Computed values

| formula | symmetry | case | method | remark | surface energy per unit area [J/m2] | observed |
|---|---|---|---|---|---|---|
| RuPtGeSi | P21 | (100) surface, 9.6 Å film | GGA-PBEsol | doubtful: it includes the strain energy of another functional's geometry | 1.11 | - |
| InNbO4 | P2/c | (001) surface, 10.3 Å film | LAK | doubtful: it includes the strain energy of another functional's geometry | 1.38 | - |
| orthorhombic perovskite O3ScY | - | (100) facet, 11.5 Å film | GGA-PBE | - | 1.18 | - |
| Cu5Pt | P-3m1, no. 164 | (10-10) facet, 6.8 Å film | MEAM (force field) | - | 1.40 | - |
| ordered TiGe0.5Si1.5 | C2, no. 5 | (100) facet, 4.2 Å film | GGA-PBEsol | - | 1.75 | - |
| BaNi2P2 | I4/mmm, no. 139 | (101) facet, 7.5 Å film | MACE-MPA-0 (machine-learned potential) | - | 0.83 | - |
| cubic InP | F-43m, no. 216 | (110) facet, 8.3 Å film | PBEsol+D3(BJ) | doubtful: it includes the strain energy of another functional's geometry | 0.92 | surface energy 0.86 J/m² ((110) face, fracture surface energy) |
| tetragonal PtS | - | (101) facet, 12.1 Å film | PET-OMat-S (machine-learned potential) | - | 0.80 | - |
| CoSi3Th | I4mm, no. 107 | (100) facet, 6.2 Å film | GGA-PBEsol | - | 1.60 | - |
| beta-BFe | Pnma, no. 62 | (001) facet, 4.0 Å film | SevenNet-l3i5 (machine-learned potential) | - | 2.55 | - |
| tetragonal O3W | P4/ncc, no. 130 | (100) facet, 13.2 Å film | GGA-PBEsol | - | 0.97 | - |
| GeSiTi | C2/c, no. 15 | (001) facet, 10.7 Å film | LDA | - | 2.02 | - |